DFT results

According to r2SCAN+rVV10 on rescaled rev-vdW-DF2 geometries, a layer of atomic F on the Si-terminated CoSi2(111) surface (4.0 F atoms/nm²) (remark: the same calculation in rev-vdW-DF2 missed its lab check on pure metals; the thin clean slab is slightly more stable with its upper planes slid) has a mean adsorption energy per F atom (F taken from gaseous HF minus ½ H2, negative if exothermic) of -1.32 eV. At the BEEF-vdW on rescaled rev-vdW-DF2 geometries level, a layer of atomic F on the Rh(111) surface (F at a coverage of 10.6 × 10¹⁸ atoms m⁻²) (remark: the same calculation in rev-vdW-DF2 missed its lab check on pure metals) shows a mean adsorption energy per F atom (F taken from gaseous HF minus ½ H2, negative if exothermic) of 0.35 eV. According to BEEF-vdW on rescaled rev-vdW-DF2 geometries, a layer of atomic F on the Pt(111) surface (F at a coverage of 10.6 × 10¹⁸ atoms m⁻²) (remark: the same calculation in rev-vdW-DF2 missed its lab check on pure metals) has a mean adsorption energy per F atom (F taken from gaseous HF minus ½ H2, negative if exothermic) of 0.90 eV. According to RPBE on rescaled rev-vdW-DF2 geometries, a layer of atomic F on the Ir(111) surface (F at a coverage of 10.3 × 10¹⁸ atoms m⁻²) (remark: the same calculation in rev-vdW-DF2 missed its lab check on pure metals) has a mean adsorption energy per F atom (F taken from gaseous HF minus ½ H2, negative if exothermic) of 0.56 eV. At the r2SCAN+rVV10 on rescaled rev-vdW-DF2 geometries level, a layer of atomic F on the Cu(111) surface (F at a coverage of 9.9 × 10¹⁸ atoms m⁻²) (remark: the same calculation in rev-vdW-DF2 missed its lab check on pure metals) shows a mean adsorption energy per F atom (F taken from gaseous HF minus ½ H2, negative if exothermic) of -0.32 eV.